DFT results

Task: estimate the PBEsol result for a neutral vacant germanium site in trigonal strontium digermanide (27-atom cell).
Answer: average outward breathing displacement of the defect's nearest neighbours -0.397 angstrom and maximum atomic displacement in the host lattice 0.440 angstrom

Task: estimate the r²SCAN result for a neutral germanium-on-silicon antisite (site 2 of 2) in monoclinic SnGeSi<sub>2</sub>O<sub>8</sub> (space group Pm, monoclinic) (48-atom cell).
Answer: average outward breathing displacement of the defect's nearest neighbours 0.075 angstrom and maximum atomic displacement in the host lattice 0.087 angstrom